Computed values

crystal & space group & system & theory & remark & result \\
\hline
CH$_{4}$N$_{2}$Se & P2$_{1}$2$_{1}$2, #18 & - & rVV10 & doubtful & harmonic average of the effective mass of holes over crystal directions 1.205 m_0 \\
HfGeO$_{4}$ & Cmmm, #65 & - & DFT (r2SCAN) & - & harmonic average of the effective mass of holes over crystal directions 1.689 m_0 \\
low cristobalite (SiO$_{2}$) & - & +1.5% [001]/[110] shear strain & DFT-PBEsol & - & harmonic average of the effective mass of holes over crystal directions 1.790 m_0; energy relative to the unstrained structure 0.744 meV per atom; shear stress τ 1.067 GPa \\
C$_{4}$H$_{10}$N$_{12}$O$_{8}$ & C2/c, #15 & under an applied pressure of 6 GPa & r2SCAN+D3(BJ) & - & harmonic average of the effective mass of holes over crystal directions 1.929 m_0 \\
MoIn$_{2}$SbO$_{8}$ & Cmmm, #65 & - & DFT (r2SCAN) & - & harmonic average of the effective mass of holes over crystal directions 0.943 m_0; maximum atom-resolved spin moment 0.863 μB \\
NaCl & R3m, #160 & +3% equibiaxial strain in (11$\bar{2}$0) & DFT-PBEsol & doubtful & harmonic average of the effective mass of holes over crystal directions 2.515 m_0 \\
C$_{5}$H$_{3}$ClN$_{2}$O$_{2}$ & P1, #1 & under an applied pressure of 4 GPa & r2SCAN+D3(BJ)-ATM+SOC & - & harmonic average of the effective mass of holes over crystal directions 4.249 m_0 \\
Rh4Sb4SeS3 & R3 & -1.5% biaxial strain in the (0001) plane & SCAN+rVV10 & - & harmonic average of the effective mass of holes over crystal directions 0.362 m_0 \\